Simulation summary

compound  symmetry  case  method  remark  result
Na2CdSiSe4  I-4  -  r2SCAN meta-GGA  -  calculated VBM–CBM gap 2.53 eV
AgSn2TeSe3  R-3m  neutral Se-on-Ag antisite, 28-atom cell, from the pure elements  r²SCAN+SOC  doubtful: it includes the strain energy of another functional's geometry  ΔE_f 0.94 eV
CoMo₆Rh  Pm3̄  -  HSE06 hybrid DFT  -  calculated VBM–CBM gap 0.00 eV
vacancy-ordered layered perovskite cesium bismuth bromide  -  Cl-for-Br substitution (next to 1 Bi), 1 out of 18  PET-OMat-S (machine-learned potential)  -  substitution energy -0.51 eV
Cl₂H₂MnO  Pnma  P-for-O substitution, doped with 25% phosphorus  DSH  doubtful: the moment doesn't fit the electron count, so bands are partly filled on this k-mesh  calculated max. energy gap near E_F 1.276 eV; calculated energy separation between the highest filled and lowest empty states 0.000 eV; net magnetic moment of the simulation cell (spin only) 19.67 μB; largest local spin magnetic moment μ_spin 4.681 μB
ordered PbSe₀.₅Te₀.₅ (1 0 0) surface  I4₁/amd  9.4 Å slab  DFT-LDA  -  ionisation energy 4.72 eV
CsNb₃O₁₀Sr₂  P4/mmm  Ir-for-Nb substitution (6-fold site), 1 out of 6  GGA-PBEsol  -  substitution energy 7.35 eV
ordered GaP₀.₈As₀.₂ (1 0 0) surface  I4̄m2  7.8 Å slab  vdW-DF3-opt2  doubtful: it includes the strain energy of another functional's geometry  surface energy per unit area 0.90 J m-2
CuNi₃SbSn₂  Cm  -  GGA-PBEsol  without LO-TO splitting  highest phonon wavenumber at q = 0 (without LO–TO splitting) 260 1/cm
ordered Hf₀.₂₅Zr₀.₇₅O₂  P422  -  TM  -  reciprocal of the direction-averaged inverse hole effective mass 1.320 m₀
InPt₂Sr₂ (1 0 0) surface  C2/c  14.9 Å slab  HSE06 hybrid DFT  -  electronic DOS in a window of about ±0.2 eV centered on the Fermi energy 0.432 states/eV per atom
CdKSnTe₄Tl  I222  -  r²SCAN+SOC  -  CBM effective mass 0.31 m₀
CaMgSn2P4O16  C2/m  -  AK13  -  orientationally averaged electronic relative permittivity ε_r,∞ 2.692; n_∞ (orientational average) 1.641
La₂SbTe₃  P4/nmm  P-for-Te substitution (site 1 of 3), doped with 16.7% phosphorus  r2SCAN meta-GGA  -  unit-cell edge length a 4.378 angstrom; c-axis lattice parameter 19.22 angstrom; lattice volume change on a per-atom basis -3.975 %
MgInBr3  Pnma  (010) surface, 5.9 Å film  HSEsol  -  calculated minimum direct energy gap 4.151 eV
LaPtPdIn  P-6m2  (11-20) surface, 11.5 Å film  HSE06 hybrid DFT  doubtful  electronic DOS in a window of about ±0.2 eV centered on the Fermi energy 0.404 states/eV per atom
P₂YZr (101̄0) surface  R3̄m  6.6 Å slab  HSE06 hybrid DFT  -  electronic DOS in a window of about ±0.2 eV centered on the Fermi energy 0.477 states/eV per atom
Pb4SSeTe2  C2/m  (010) surface, 8.8 Å film  r2SCAN meta-GGA  -  nearest-neighbor distance averaged over all atoms 2.868 angstrom; geometric slab thickness excluding atomic radii 6.979 angstrom; shortest nearest-neighbor distance 2.738 angstrom
CsCl-type MnPd  -  Ir-for-Pd substitution, 1 out of 16  r2SCAN meta-GGA  -  electronic DOS in a window of about ±0.4 eV centered on the Fermi energy 0.438 states/eV per atom; net magnetic moment of the simulation cell (spin only) 0.000 μB; largest local spin magnetic moment μ_spin 4.274 μB
Cd₂K₂SSeTe  Cm  -  GGA-PBEsol  -  mean atomic volume 30.8 Å3/atom
BCrZr  P4/nmm  -  SCAN+rVV10  -  electronic DOS in a window of about ±0.2 eV centered on the Fermi energy 0.615 states/eV per atom
hexagonal rhodium monoboride (101̄0) surface  -  8.7 Å slab  GGA-PBEsol  -  electronic DOS in a window of about ±0.2 eV centered on the Fermi energy 0.239 states/eV per atom
O₆SnSr₄  R3̄c  -  r2SCAN meta-GGA  -  CBM effective mass 0.36 m₀
HfIr₂Sn₂Zr  Pmn2₁  -  MS-PBEl  doubtful: it includes the strain energy of another functional's geometry  enthalpy of mixing ΔH_mix from the Pnma end members HfIrSn and ZrIrSn 0.677 meV per atom
TaV2Fe3  P4/mmm  -  HSE06 hybrid DFT  doubtful: it includes the strain energy of another functional's geometry  E_f 0.39 eV atom⁻¹
AlRu₄Ta₂Ti  -  (110) thin film, roughly 9 Å in thickness, outermost Al sites occupied by Ga  HISS  -  WF 4.72 eV
CGe₉  Imm2  -  vdW-DF2  -  electronic DOS in a window of about ±0.2 eV centered on the Fermi energy 0.054 states/eV per atom
AgAs₂AuBa₂  P6̄m2  neutral vacant Ag site, supercell of 24 atoms  DFT-LDA  -  electronic DOS in a window of about ±0.4 eV centered on the Fermi energy 0.231 states/eV per atom
Ag₄Al₃  Immm  neutral N interstitial, supercell of 35 atoms  r2SCAN meta-GGA  -  greatest distance moved by any host atom 0.240 angstrom
Cr₄CuS₈Zn  F222  -  GGA-PBEsol  -  electronic DOS in a window of about ±0.4 eV centered on the Fermi energy 0.333 states/eV per atom; spin polarisation near the Fermi level 84.25 %; largest local spin magnetic moment μ_spin 2.617 μB
Ga₄LaTi₂  -  (100) thin film, roughly 14 angstroms thick, using the ordered phase's crystallographic axes, outermost gallium atoms replaced by indium  HISS  -  WF 4.27 eV
IrB (iridium monoboride)  P6̄m2  C-for-B substitution, 1 out of 18  HSE12  -  electronic DOS in a window of about ±0.4 eV centered on the Fermi energy 0.231 states/eV per atom